First-principles data

| compound | symmetry | theory | largest atomic moment [μB] | magnetisation [T] | lead of parallel spins over the best other order [meV per magnetic atom] |
|---|---|---|---|---|---|
| Na₆Ni₃Sn₇O₂₀ | No. 2 | r2SCANh | 1.69 | 0.05 | -1 |